First-principles data

formula  symmetry  theory  formation energy [eV per atom]
Sr2Pt2Cd  Immm, no. 71  DFT (r2SCAN)  -0.8